Simulation summary

We ran r²SCAN+D3(BJ)+SOC on Ga4In2Te5Se (Cm) and found that its electron effective mass m* is 0.21 m_0.
We ran HSE06 on CuAgB2Se4 (I-4) and found that its electron effective mass m* is 0.49 m_0.
We ran mTASK on CoAuS2 (R-3m) and found that its electron effective mass m* is 0.49 m_0.
We ran r²SCAN on CaAg2GeF8 (Cmmm) and found that its electron effective mass m* is 0.57 m_0.
We ran MS0 on ZrCu2STe2 (C2/m) and found that its electron effective mass m* is 0.96 m_0.
We ran PBEsol on BiInCs2I6 (R3) and found that its electron effective mass m* is 0.12 m_0.
We ran PBEsol on ZrCaSiGeO7 (P1) and found that its electron effective mass m* is 0.56 m_0.
When Mg4Be2TeSe2S3 (Cm) is calculated with r²SCAN, the electron effective mass m* is 0.28 m_0.
We ran r²SCAN on ordered AlP0.2Sb0.8 (R3m) and found that its electron effective mass m* is 0.18 m_0.
We ran mBEEF on Cd3Mg2S4Te (R3m) and found that its electron effective mass m* is 0.23 m_0.
When AuBa2P (Fm-3m) is calculated with HSE03, the electron effective mass m* is 0.16 m_0.
When BeCu2Br4 (I-42m) is calculated with r²SCAN, the electron effective mass m* is 0.28 m_0.